DFT results

IrIn2 (space group No. 70), -2.25% [100] uniaxial strain, lateral dimensions fixed | r²SCAN | mean NN distance: 2.709 angstrom | smallest first-neighbour distance of indium: 2.690 angstrom